{"formula": "AlSb", "sg": "F-43m", "case": "N on Sb's site, charge -1, 1 unpaired electron", "xc": "r²SCAN", "separation between the nitrogen atom and each of its 4 nearest aluminum atoms [Å]": 2.02, "radial force constant k_r between N and each of its 4 nearest Al neighbours [eV/Å²]": 3.9}